Simulation summary

[PET-OMat-S (machine-learned potential)] HfZrAsP [P6̄m2]: volume = 19.2 Å³/atom
[r²SCAN] Ti₂V₃Fe [R3̄m]: density of states within about 0.4 eV of the Fermi level = 1.009 states/eV per atom
[SCAN+rVV10] BaAgBiSe₃ [P2₁/m] (remark: doubtful: it includes the strain energy of another functional's geometry): formation energy = -0.95 eV/atom
[r²SCAN+SOC] Hf₅TaRu₆ [Immm], neutral hafnium-on-ruthenium antisite (HfRu) (next to 6 Hf, 6 Ru and 2 Ta), 24-atom supercell: density of states within about 0.4 eV of the Fermi level = 0.425 states/eV per atom